{"formula": "Ta2HfSi2C5", "sg": "P3m1, no. 156", "xc": "r2SCAN", "remark": "without LO-TO splitting", "highest-frequency Γ mode without LO–TO splitting [1/cm]": 770}
{"formula": "BaMgAsBr", "sg": "P4/nmm, no. 129", "case": "-1% (110) biaxial strain", "xc": "PBEsol", "theoretical minimum direct energy gap [eV]": 1.247}